Crystal & Space group & Functional & Volume per atom [Å³ per atom] \\
\hline
Ag$_{2}$Zn$_{3}$Al$_{7}$ & P2/m & r²SCAN & 16.7 \\
CaRhGe & P4/nmm & r²SCAN & 20.2 \\